First-principles data

rev-vdW-DF2 gives the reaction CH2CHCH* + O* → CHCHCH* + OH* on Mo(110) (remark: this method missed its lab check) an activation barrier from the separately adsorbed reactants of 1.31 eV.
rev-vdW-DF2 gives CH3C(C)CHC(CH3)CH2O* + O* → CH3C(C)CHC(CH3)CHO* + OH* on Ru(0001) (remark: this method missed its lab check) an activation barrier from the separately adsorbed reactants of 1.76 eV.